{"compound": "TiNI* → TiI* + N* on TiN(100) (N/Ti-terminated)", "method": "harmonic transition-state theory on RPBE//rev-vdW-DF2", "log10 of the rate constant of the forward reaction in s⁻¹ at 200 °C": -22.8, "log10 of the rate constant of the forward reaction in s⁻¹ at 300 °C": -16.7, "log10 of the rate constant of the forward reaction in s⁻¹ at 400 °C": -12.4, "log10(k_rev/s⁻¹) at 300 °C, per site at unit coverages": 10.6}
{"compound": "reaction Ru(C2H5)Cp(CO)* → RuCp(CO)* + C2H5* on Ru(0001)", "method": "harmonic transition-state theory on rev-vdW-DF2", "remark": "this method missed its lab check on barriers", "log10 of the rate constant of the forward reaction in s⁻¹ at 200 °C": 10.2, "log10 of the rate constant of the forward reaction in s⁻¹ at 300 °C": 10.7, "log10 of the rate constant of the forward reaction in s⁻¹ at 400 °C": 11.1, "log10(k_rev/s⁻¹) at 300 °C, per site at unit coverages": 4.1}
{"compound": "bond-breaking step C2H4* → CH2CH* + hydrogen adatom on rhodium (111) with a preadsorbed CH density of 4.0 nm⁻²", "system": "1.01 nm² surface supercell", "method": "harmonic transition-state theory on r2SCAN+rVV10//rev-vdW-DF2", "remark": "the same calculation in rev-vdW-DF2 missed its lab check on clean surfaces' barriers; the slab's lower magnetic state isn't used", "log10 of the rate constant of the forward reaction in s⁻¹ at 200 °C": 10.2, "log10 of the rate constant of the forward reaction in s⁻¹ at 300 °C": 10.5, "log10 of the rate constant of the forward reaction in s⁻¹ at 400 °C": 10.8, "log10(k_rev/s⁻¹) at 300 °C, per site at unit coverages": 8.8}
{"compound": "the reaction SiH3SiH* → SiH3* + SiH* on Si-terminated C49-TiSi2(021) (axes a < c < b)", "method": "harmonic transition-state theory on rev-vdW-DF2", "remark": "this method missed its lab check on barriers", "log10 of the rate constant of the forward reaction in s⁻¹ at 200 °C": 8.3, "log10 of the rate constant of the forward reaction in s⁻¹ at 300 °C": 9.2, "log10 of the rate constant of the forward reaction in s⁻¹ at 400 °C": 9.8, "log10(k_rev/s⁻¹) at 300 °C, per site at unit coverages": 3.4}
{"compound": "the reaction Al(iPr-amd)(CH3)* → Al(iPr-amd)* + CH3* on Al/Co-terminated CoAl(110)", "system": "iPr-amd: N,N'-diisopropylacetamidinate", "method": "harmonic transition-state theory on optB88-vdW//rev-vdW-DF2", "remark": "the same calculation in rev-vdW-DF2 missed its lab check on barriers; no saddle, as the path falls straight to the products", "log10 of the rate constant of the forward reaction in s⁻¹ at 200 °C": 10.6, "log10 of the rate constant of the forward reaction in s⁻¹ at 300 °C": 10.9, "log10 of the rate constant of the forward reaction in s⁻¹ at 400 °C": 11.2, "log10(k_rev/s⁻¹) at 300 °C, per site at unit coverages": 6.8}
{"compound": "surface dissociation step AlClI* + * → AlCl* + I* on Al/Ni-terminated NiAl(110)", "method": "harmonic transition-state theory on optB88-vdW//rev-vdW-DF2", "remark": "the same calculation in rev-vdW-DF2 missed its lab check on barriers", "log10 of the rate constant of the forward reaction in s⁻¹ at 200 °C": 9.3, "log10 of the rate constant of the forward reaction in s⁻¹ at 300 °C": 9.9, "log10 of the rate constant of the forward reaction in s⁻¹ at 400 °C": 10.4, "log10(k_rev/s⁻¹) at 300 °C, per site at unit coverages": 9.3}
{"compound": "dissociation of adsorbed CH3CCHCCH2 into CH2CCHCCH2* and H* on Al-terminated RuAl(100)", "method": "harmonic transition-state theory on optB88-vdW//rev-vdW-DF2", "remark": "the same calculation in rev-vdW-DF2 missed its lab check on barriers", "log10 of the rate constant of the forward reaction in s⁻¹ at 200 °C": -1.0, "log10 of the rate constant of the forward reaction in s⁻¹ at 300 °C": 1.3, "log10 of the rate constant of the forward reaction in s⁻¹ at 400 °C": 2.9, "log10(k_rev/s⁻¹) at 300 °C, per site at unit coverages": 5.6}
{"compound": "surface reaction CH3CCHC(CH)O_ads → CH3CCHC(C)O_ads + H_ads on single-crystal Mo(321)", "method": "harmonic transition-state theory on r2SCAN+rVV10//rev-vdW-DF2", "remark": "the same calculation in rev-vdW-DF2 missed its lab check on barriers", "log10 of the rate constant of the forward reaction in s⁻¹ at 200 °C": 10.4, "log10 of the rate constant of the forward reaction in s⁻¹ at 300 °C": 10.9, "log10 of the rate constant of the forward reaction in s⁻¹ at 400 °C": 11.3, "log10(k_rev/s⁻¹) at 300 °C, per site at unit coverages": 3.7}
{"compound": "surface step TiCl4* + H* → TiCl3* + HCl* on γ-TiAl(110) terminated by Al", "method": "harmonic transition-state theory on rev-vdW-DF2", "remark": "this method missed its lab check on barriers", "log10 of the forward reaction rate per site in s⁻¹ at unit coverages and 200 °C": -9.2, "log10 of the forward reaction rate per site in s⁻¹ at unit coverages and 300 °C": -5.0, "log10 of the forward reaction rate per site in s⁻¹ at unit coverages and 400 °C": -2.1, "log10(k_rev/s⁻¹) at 300 °C, per site at unit coverages": 11.1}
{"compound": "cyclo[CH(SiH2)CHCHCHCH](ads) → cyclo[CH(SiH)CHCHCHCH](ads) + H(ads) over Si-terminated TaSi2 (10-12)", "method": "harmonic transition-state theory on optB88-vdW//rev-vdW-DF2", "remark": "the same calculation in rev-vdW-DF2 missed its lab check on barriers", "log10 of the rate constant of the forward reaction in s⁻¹ at 200 °C": 4.7, "log10 of the rate constant of the forward reaction in s⁻¹ at 300 °C": 6.2, "log10 of the rate constant of the forward reaction in s⁻¹ at 400 °C": 7.3, "log10(k_rev/s⁻¹) at 300 °C, per site at unit coverages": 6.7}
{"compound": "reaction C2H4* + O* → CH2CH* + OH* on the Pt(111) surface", "method": "harmonic transition-state theory on r2SCAN+rVV10//rev-vdW-DF2", "remark": "the same calculation in rev-vdW-DF2 missed its lab check on barriers", "log10 of the forward reaction rate per site in s⁻¹ at unit coverages and 200 °C": -1.6, "log10 of the forward reaction rate per site in s⁻¹ at unit coverages and 300 °C": 1.0, "log10 of the forward reaction rate per site in s⁻¹ at unit coverages and 400 °C": 2.7, "log10(k_rev/s⁻¹) at 300 °C, per site at unit coverages": 1.4}
{"compound": "surface reaction CH3CN_ads → CH3C_ads + N_ads on single-crystal Ir(111)", "method": "harmonic transition-state theory on optB88-vdW//rev-vdW-DF2", "remark": "the same calculation in rev-vdW-DF2 missed its lab check on barriers", "log10 of the rate constant of the forward reaction in s⁻¹ at 200 °C": 3.5, "log10 of the rate constant of the forward reaction in s⁻¹ at 300 °C": 5.3, "log10 of the rate constant of the forward reaction in s⁻¹ at 400 °C": 6.5, "log10(k_rev/s⁻¹) at 300 °C, per site at unit coverages": -2.2, "log10 of the reactive uptake coefficient per gas-surface collision at T = 300 °C": -1.5}
{"compound": "the reaction cyclo[CH(CH3)CH2CH2CH2CH2]* → cyclo[C(CH3)CH2CH2CH2CH2]* + H* on Al/Sc-terminated Al3Sc(111)", "method": "harmonic transition-state theory on optB88-vdW//rev-vdW-DF2", "remark": "the same calculation in rev-vdW-DF2 missed its lab check on barriers", "log10 of the rate constant of the forward reaction in s⁻¹ at 200 °C": 0.9, "log10 of the rate constant of the forward reaction in s⁻¹ at 300 °C": 2.8, "log10 of the rate constant of the forward reaction in s⁻¹ at 400 °C": 4.1, "log10(k_rev/s⁻¹) at 300 °C, per site at unit coverages": 6.6, "log10 of the reactive uptake coefficient per gas-surface collision at T = 300 °C": -8.1}
{"compound": "dissociation of adsorbed SiFI2 into SiFI* and I* on Si-terminated NiSi2(111)", "method": "harmonic transition-state theory on RPBE//rev-vdW-DF2", "log10 of the rate constant of the forward reaction in s⁻¹ at 200 °C": 4.8, "log10 of the rate constant of the forward reaction in s⁻¹ at 300 °C": 6.2, "log10 of the rate constant of the forward reaction in s⁻¹ at 400 °C": 7.1, "log10(k_rev/s⁻¹) at 300 °C, per site at unit coverages": 5.2}
{"compound": "dissociation of adsorbed SiH3I into SiH2I* and H* on Si-terminated CoSi2(111)", "method": "harmonic transition-state theory on r2SCAN+rVV10//rev-vdW-DF2", "remark": "the same calculation in rev-vdW-DF2 missed its lab check on barriers; the saddle is mainly another motion than the bond's breaking", "log10 of the rate constant of the forward reaction in s⁻¹ at 200 °C": 10.2, "log10 of the rate constant of the forward reaction in s⁻¹ at 300 °C": 10.6, "log10 of the rate constant of the forward reaction in s⁻¹ at 400 °C": 10.8, "log10(k_rev/s⁻¹) at 300 °C, per site at unit coverages": -0.6, "log10 of the reactive uptake coefficient per gas-surface collision at T = 300 °C": -1.8}
{"compound": "the reaction SiF* + H* → HF* + Si* on W(110)", "method": "harmonic transition-state theory on r2SCAN+rVV10//rev-vdW-DF2", "remark": "the same calculation in rev-vdW-DF2 missed its lab check on barriers; a lower path, on which other bonds change too, may exist", "log10 of the forward reaction rate per site in s⁻¹ at unit coverages and 200 °C": -16.2, "log10 of the forward reaction rate per site in s⁻¹ at unit coverages and 300 °C": -10.9, "log10 of the forward reaction rate per site in s⁻¹ at unit coverages and 400 °C": -7.3, "log10(k_rev/s⁻¹) at 300 °C, per site at unit coverages": 6.7}
{"compound": "dissociation of adsorbed CH3CH2CH2CH2 into CH3CH2CH2CH* and H* on Si-terminated NbSi2(10-12)", "method": "harmonic transition-state theory on rev-vdW-DF2", "remark": "this method missed its lab check on barriers; the barrier may be too low, as DFT didn't follow the whole path", "log10 of the rate constant of the forward reaction in s⁻¹ at 200 °C": 4.8, "log10 of the rate constant of the forward reaction in s⁻¹ at 300 °C": 6.3, "log10 of the rate constant of the forward reaction in s⁻¹ at 400 °C": 7.3, "log10(k_rev/s⁻¹) at 300 °C, per site at unit coverages": 6.3}
{"compound": "surface reaction CH2CNHCH_ads → CH2CNHC_ads + H_ads on single-crystal Co(0001)", "method": "harmonic transition-state theory on r2SCAN+rVV10//rev-vdW-DF2", "remark": "the same calculation in rev-vdW-DF2 missed its lab check on barriers", "log10 of the rate constant of the forward reaction in s⁻¹ at 200 °C": 5.6, "log10 of the rate constant of the forward reaction in s⁻¹ at 300 °C": 6.9, "log10 of the rate constant of the forward reaction in s⁻¹ at 400 °C": 7.8, "log10(k_rev/s⁻¹) at 300 °C, per site at unit coverages": 7.9}
{"compound": "reaction cyclo[CH2CH2CH2CHCH2CH2CHCH]* → cod* + H* on Al/Ir-terminated IrAl(110)", "system": "cod: 1,5-cyclooctadiene", "method": "harmonic transition-state theory on optB88-vdW//rev-vdW-DF2", "remark": "the same calculation in rev-vdW-DF2 missed its lab check on barriers; the barrier may be too low, as DFT didn't follow the whole path", "log10 of the rate constant of the forward reaction in s⁻¹ at 200 °C": 5.8, "log10 of the rate constant of the forward reaction in s⁻¹ at 300 °C": 7.1, "log10 of the rate constant of the forward reaction in s⁻¹ at 400 °C": 8.0, "log10(k_rev/s⁻¹) at 300 °C, per site at unit coverages": 1.4}
{"compound": "the reaction CH2N* → CH2* + N* on Al-terminated Al3Ta(110)", "method": "harmonic transition-state theory on optB88-vdW//rev-vdW-DF2", "remark": "the same calculation in rev-vdW-DF2 missed its lab check on barriers", "log10 of the rate constant of the forward reaction in s⁻¹ at 200 °C": 1.1, "log10 of the rate constant of the forward reaction in s⁻¹ at 300 °C": 3.3, "log10 of the rate constant of the forward reaction in s⁻¹ at 400 °C": 4.8, "log10(k_rev/s⁻¹) at 300 °C, per site at unit coverages": 0.3}
{"compound": "the reaction MoH2* + H* → MoH* + H2* on Si-terminated tetragonal MoSi2(112)", "method": "harmonic transition-state theory on rev-vdW-DF2", "remark": "this method missed its lab check on barriers; probably too high; only an estimate, as no saddle converged", "log10 of the forward reaction rate per site in s⁻¹ at unit coverages and 200 °C": 5.9, "log10 of the forward reaction rate per site in s⁻¹ at unit coverages and 300 °C": 7.8, "log10 of the forward reaction rate per site in s⁻¹ at unit coverages and 400 °C": 9.1, "log10(k_rev/s⁻¹) at 300 °C, per site at unit coverages": 12.4}
{"compound": "the reaction CHNH2* → NH2* + CH* on Ni-terminated δ-Ni2Si(100) (axes b < a < c)", "method": "harmonic transition-state theory on optB88-vdW//rev-vdW-DF2", "remark": "the same calculation in rev-vdW-DF2 missed its lab check on barriers", "log10 of the rate constant of the forward reaction in s⁻¹ at 200 °C": -0.5, "log10 of the rate constant of the forward reaction in s⁻¹ at 300 °C": 1.9, "log10 of the rate constant of the forward reaction in s⁻¹ at 400 °C": 3.7, "log10(k_rev/s⁻¹) at 300 °C, per site at unit coverages": -1.4}
{"compound": "the reaction HN(CH3)2* → N(CH3)2* + H* on Si-terminated TiSi(210) (axes b < c < a)", "method": "harmonic transition-state theory on RPBE//rev-vdW-DF2", "log10 of the rate constant of the forward reaction in s⁻¹ at 200 °C": 3.4, "log10 of the rate constant of the forward reaction in s⁻¹ at 300 °C": 5.2, "log10 of the rate constant of the forward reaction in s⁻¹ at 400 °C": 6.5, "log10(k_rev/s⁻¹) at 300 °C, per site at unit coverages": 9.4, "log10 of the reactive uptake coefficient per gas-surface collision at T = 300 °C": -6.9}
{"compound": "the reaction SiF* + H* → HF* + Si* on Si-terminated Mo3Si(110)", "method": "harmonic transition-state theory on RPBE//rev-vdW-DF2", "log10 of the forward reaction rate per site in s⁻¹ at unit coverages and 200 °C": -4.4, "log10 of the forward reaction rate per site in s⁻¹ at unit coverages and 300 °C": -1.2, "log10 of the forward reaction rate per site in s⁻¹ at unit coverages and 400 °C": 1.0, "log10(k_rev/s⁻¹) at 300 °C, per site at unit coverages": 5.4}
{"compound": "the reaction NH* + O* → OH* + N* on Al-terminated Al3Ti(110)", "method": "harmonic transition-state theory on rev-vdW-DF2", "remark": "this method missed its lab check on barriers", "log10 of the forward reaction rate per site in s⁻¹ at unit coverages and 200 °C": 1.3, "log10 of the forward reaction rate per site in s⁻¹ at unit coverages and 300 °C": 3.5, "log10 of the forward reaction rate per site in s⁻¹ at unit coverages and 400 °C": 5.1, "log10(k_rev/s⁻¹) at 300 °C, per site at unit coverages": 13.1}
{"compound": "surface reaction CH3O_ads → HCHO_ads + H_ads on single-crystal Cu(111)", "method": "harmonic transition-state theory on rev-vdW-DF2", "remark": "this method missed its lab check on barriers", "log10 of the rate constant of the forward reaction in s⁻¹ at 200 °C": 1.7, "log10 of the rate constant of the forward reaction in s⁻¹ at 300 °C": 3.8, "log10 of the rate constant of the forward reaction in s⁻¹ at 400 °C": 5.2, "log10(k_rev/s⁻¹) at 300 °C, per site at unit coverages": 10.9}
{"compound": "cyclo[C(CH2CH3)(SiH)CHCHCHCH]* → cyclo[C(CH2CH3)(Si)CHCHCHCH]* + H* on CsCl-type RuSi(110) with mixed Ru/Si termination", "method": "harmonic transition-state theory on rev-vdW-DF2", "remark": "this method missed its lab check on barriers", "log10 of the rate constant of the forward reaction in s⁻¹ at 200 °C": 7.9, "log10 of the rate constant of the forward reaction in s⁻¹ at 300 °C": 8.9, "log10 of the rate constant of the forward reaction in s⁻¹ at 400 °C": 9.6, "log10(k_rev/s⁻¹) at 300 °C, per site at unit coverages": 10.6}
{"compound": "decomposition of adsorbed SiClOC(CH3)(CHC(CH3)(O)) to adsorbed acetylacetonate and adsorbed SiCl on the silicon-terminated (011) surface of PtSi (indexed with b < a < c)", "system": "acac: acetylacetonate", "method": "harmonic transition-state theory on RPBE//rev-vdW-DF2", "remark": "the barrier may be too low, as DFT didn't follow the whole path", "log10 of the rate constant of the forward reaction in s⁻¹ at 200 °C": 2.4, "log10 of the rate constant of the forward reaction in s⁻¹ at 300 °C": 4.6, "log10 of the rate constant of the forward reaction in s⁻¹ at 400 °C": 6.2, "log10(k_rev/s⁻¹) at 300 °C, per site at unit coverages": 6.8}